Calculated properties

| formula | space group | case | functional | calculated energy gap [eV] |
|---|---|---|---|---|
| VCrF6 | R-3 | - | HSE06 hybrid DFT | 3.66 |
| GaAlAs2 | P3m1 | (11-20) surface, 10.0 Å film | HSE06@PBE | 1.91 |